Calculated properties

| crystal | symmetry | functional | result |
|---|---|---|---|
| NaCa3RuO6 | R-3c | DFT (r2SCAN) | O-site Vzz 5.86 ×10²¹ V/m²; EFG asymmetry parameter η at the O site 0.13; absolute value of the nuclear quadrupole coupling constant of oxygen 3.62 MHz; highest ν_NQR(O) 1.08 MHz |
| La2Ga2Si | Cmcm | DFT (r2SCAN) | Si-site Vzz -2.20 ×10²¹ V/m²; EFG asymmetry parameter η at the Si site 0.82 |
| Na2CuCrF7 | Pnma | r2SCAN+U | Cu-site Vzz -25.9 ×10²¹ V/m²; EFG asymmetry parameter η at the Cu site 0.56; absolute value of the nuclear quadrupole coupling constant of copper 138 MHz; highest ν_NQR(Cu) 72.5 MHz; Cr-site Vzz 1.40 ×10²¹ V/m²; EFG asymmetry parameter η at the Cr site 0.39 |
| AgAu3Zn | P-1 | DFT (r2SCAN) | Ag-site Vzz -1.72 ×10²¹ V/m²; EFG asymmetry parameter η at the Ag site 0.53; Zn-site Vzz -1.61 ×10²¹ V/m²; EFG asymmetry parameter η at the Zn site 0.48; absolute value of the nuclear quadrupole coupling constant of zinc 4.75 MHz; highest ν_NQR(Zn) 1.37 MHz |
| CuInZrTe2Se | Cmcm | r2SCAN+rVV10 | Cu-site Vzz 1.70 ×10²¹ V/m²; EFG asymmetry parameter η at the Cu site 0.55; absolute value of the nuclear quadrupole coupling constant of copper 9.05 MHz; highest ν_NQR(Cu) 4.75 MHz; In-site Vzz -1.80 ×10²¹ V/m²; EFG asymmetry parameter η at the In site 0.43 |
| HfRh2Pd | P4/mmm | DFT (r2SCAN) | Pd-site Vzz -4.30 ×10²¹ V/m²; EFG asymmetry parameter η at the Pd site 0.00; absolute value of the nuclear quadrupole coupling constant of palladium 68.7 MHz; highest ν_NQR(Pd) 20.6 MHz |
| Sr3AgPtO6 | R-3c | DFT (r2SCAN) | O-site Vzz 9.86 ×10²¹ V/m²; EFG asymmetry parameter η at the O site 0.55; absolute value of the nuclear quadrupole coupling constant of oxygen 6.10 MHz; highest ν_NQR(O) 1.74 MHz |
| CsCuPuCl6 | C2 | r2SCAN+U+rVV10 | Cs-site Vzz 2.29 ×10²¹ V/m²; EFG asymmetry parameter η at the Cs site 0.99; absolute value of the nuclear quadrupole coupling constant of cesium 0.190 MHz; highest ν_NQR(Cs) 0.036 MHz; Cu-site Vzz 1.62 ×10²¹ V/m²; EFG asymmetry parameter η at the Cu site 0.42 |
| CaCoRuSi2 | I-4m2 | DFT (r2SCAN) | Si-site Vzz 2.69 ×10²¹ V/m²; EFG asymmetry parameter η at the Si site 0.82 |
| NiCN2 | P63/mmc | DFT (r2SCAN) | Ni-site Vzz 0.69 ×10²¹ V/m²; EFG asymmetry parameter η at the Ni site 0.00; absolute value of the nuclear quadrupole coupling constant of nickel 2.70 MHz; highest ν_NQR(Ni) 1.35 MHz; C-site Vzz -3.94 ×10²¹ V/m²; EFG asymmetry parameter η at the C site 0.00 |
| Ba3PtAg2 | P2/m | DFT (r2SCAN) | Ag-site Vzz -6.69 ×10²¹ V/m²; EFG asymmetry parameter η at the Ag site 0.52 |
| Sb2O5 | Cmcm | DFT (r2SCAN) | Sb-site Vzz 16.5 ×10²¹ V/m²; EFG asymmetry parameter η at the Sb site 0.54; absolute value of the nuclear quadrupole coupling constant of antimony 217 MHz; highest ν_NQR(Sb) 61.8 MHz |
| CaBi2RhO6 | P21/c | DFT (r2SCAN) | Ca-site Vzz -3.67 ×10²¹ V/m²; EFG asymmetry parameter η at the Ca site 0.49; absolute value of the nuclear quadrupole coupling constant of calcium 3.62 MHz; highest ν_NQR(Ca) 0.756 MHz; Bi-site Vzz -20.7 ×10²¹ V/m²; EFG asymmetry parameter η at the Bi site 0.92 |
| Sc2InAl5 | Amm2 | DFT (r2SCAN) | In-site Vzz -3.56 ×10²¹ V/m²; EFG asymmetry parameter η at the In site 0.04; absolute value of the nuclear quadrupole coupling constant of indium 66.5 MHz; highest ν_NQR(In) 11.1 MHz |
| PbFeZr(PO4)3 | R3c | r2SCAN+U | Pb-site Vzz -36.7 ×10²¹ V/m²; EFG asymmetry parameter η at the Pb site 0.00; Fe-site Vzz 0.83 ×10²¹ V/m²; EFG asymmetry parameter η at the Fe site 0.00; Zr-site Vzz -0.27 ×10²¹ V/m²; EFG asymmetry parameter η at the Zr site 0.00 |
| Ca2Pd4Ge3Bi | P-4m2 | DFT (r2SCAN) | Ca-site Vzz 0.77 ×10²¹ V/m²; EFG asymmetry parameter η at the Ca site 0.35; absolute value of the nuclear quadrupole coupling constant of calcium 0.759 MHz; highest ν_NQR(Ca) 0.161 MHz; Bi-site Vzz -41.6 ×10²¹ V/m²; EFG asymmetry parameter η at the Bi site 0.00 |
| SrAu2S2 | I41/amd | r2SCAN+rVV10 | Sr-site Vzz 0.41 ×10²¹ V/m²; EFG asymmetry parameter η at the Sr site 0.00; absolute value of the nuclear quadrupole coupling constant of strontium 3.05 MHz; highest ν_NQR(Sr) 0.508 MHz; S-site Vzz -8.56 ×10²¹ V/m²; EFG asymmetry parameter η at the S site 0.15 |
| RbZn4As2P | P4/mmm | DFT (r2SCAN) | Rb-site Vzz -1.46 ×10²¹ V/m²; EFG asymmetry parameter η at the Rb site 0.00; absolute value of the nuclear quadrupole coupling constant of rubidium 4.71 MHz; highest ν_NQR(Rb) 2.36 MHz; Zn-site Vzz -4.95 ×10²¹ V/m²; EFG asymmetry parameter η at the Zn site 0.53 |
| YSc3O6 | P21/m | DFT (r2SCAN) | Y-site Vzz 2.25 ×10²¹ V/m²; EFG asymmetry parameter η at the Y site 0.92 |
| BaZnS2 | Pnma | r2SCAN+rVV10 | Ba-site Vzz -3.26 ×10²¹ V/m²; EFG asymmetry parameter η at the Ba site 0.66; absolute value of the nuclear quadrupole coupling constant of barium 18.6 MHz; highest ν_NQR(Ba) 9.96 MHz; Zn-site Vzz -6.35 ×10²¹ V/m²; EFG asymmetry parameter η at the Zn site 0.00 |
| C17H13NO | P-1 | r2SCAN+rVV10 | O-site Vzz -18.1 ×10²¹ V/m²; EFG asymmetry parameter η at the O site 0.27; absolute value of the nuclear quadrupole coupling constant of oxygen 11.2 MHz; highest ν_NQR(O) 3.31 MHz; N-site Vzz -9.38 ×10²¹ V/m²; EFG asymmetry parameter η at the N site 0.19 |
| salesite (Cu(IO3)(OH)) | - | r2SCAN+rVV10 | Cu-site Vzz -12.1 ×10²¹ V/m²; EFG asymmetry parameter η at the Cu site 0.14; absolute value of the nuclear quadrupole coupling constant of copper 64.1 MHz; highest ν_NQR(Cu) 32.2 MHz; H-site Vzz 3.39 ×10²¹ V/m²; EFG asymmetry parameter η at the H site 0.06 |
| CuZn2WO6 | P21/c | r2SCAN+U | Cu-site Vzz -13.1 ×10²¹ V/m²; EFG asymmetry parameter η at the Cu site 0.10; absolute value of the nuclear quadrupole coupling constant of copper 69.4 MHz; highest ν_NQR(Cu) 34.8 MHz; Zn-site Vzz -4.02 ×10²¹ V/m²; EFG asymmetry parameter η at the Zn site 0.70 |
| SrCuSn3 | Cmcm | DFT (r2SCAN) | Sr-site Vzz -1.40 ×10²¹ V/m²; EFG asymmetry parameter η at the Sr site 0.48; absolute value of the nuclear quadrupole coupling constant of strontium 10.3 MHz; highest ν_NQR(Sr) 1.69 MHz; Cu-site Vzz -1.90 ×10²¹ V/m²; EFG asymmetry parameter η at the Cu site 0.09 |
| Nb3CTe3 | P21/m | DFT (r2SCAN) | C-site Vzz -0.85 ×10²¹ V/m²; EFG asymmetry parameter η at the C site 0.30 |
| Ca5ScIn6 | Immm | DFT (r2SCAN) | Sc-site Vzz -1.19 ×10²¹ V/m²; EFG asymmetry parameter η at the Sc site 0.04; absolute value of the nuclear quadrupole coupling constant of scandium 6.30 MHz; highest ν_NQR(Sc) 1.35 MHz |
| BaCaMo2O8 | I-4m2 | DFT (r2SCAN) | Ba-site Vzz 7.74 ×10²¹ V/m²; EFG asymmetry parameter η at the Ba site 0.00; absolute value of the nuclear quadrupole coupling constant of barium 44.2 MHz; highest ν_NQR(Ba) 22.1 MHz; Ca-site Vzz 0.72 ×10²¹ V/m²; EFG asymmetry parameter η at the Ca site 0.00 |
| MoRh6Pt | P4/mmm | DFT (r2SCAN) | Mo-site Vzz -0.59 ×10²¹ V/m²; EFG asymmetry parameter η at the Mo site 0.00; absolute value of the nuclear quadrupole coupling constant of molybdenum 0.314 MHz; highest ν_NQR(Mo) 0.094 MHz |
| Li2B24C | P-4n2 | DFT (r2SCAN) | C-site Vzz 1.80 ×10²¹ V/m²; EFG asymmetry parameter η at the C site 0.00 |
| ScHf | P-6m2 | DFT (r2SCAN) | Sc-site Vzz 0.15 ×10²¹ V/m²; EFG asymmetry parameter η at the Sc site 0.00; absolute value of the nuclear quadrupole coupling constant of scandium 0.799 MHz; highest ν_NQR(Sc) 0.171 MHz; Hf-site Vzz 20.4 ×10²¹ V/m²; EFG asymmetry parameter η at the Hf site 0.00 |
| AgSc2InTe4 | Cmcm | r2SCAN+rVV10 | Ag-site Vzz 2.78 ×10²¹ V/m²; EFG asymmetry parameter η at the Ag site 0.53; Sc-site Vzz 0.83 ×10²¹ V/m²; EFG asymmetry parameter η at the Sc site 0.11; absolute value of the nuclear quadrupole coupling constant of scandium 4.39 MHz; highest ν_NQR(Sc) 0.940 MHz |
| Nd3Au3Sb4 | I-43d | r2SCAN+rVV10 | Sb-site Vzz -24.2 ×10²¹ V/m²; EFG asymmetry parameter η at the Sb site 0.00; absolute value of the nuclear quadrupole coupling constant of antimony 317 MHz; highest ν_NQR(Sb) 95.2 MHz |